C1 Cs1 F1 O3 Sr1 (space group #187) by GLLB-SC (remark: doubtful) => harmonic mean of the directional hole effective masses 2.747 m_0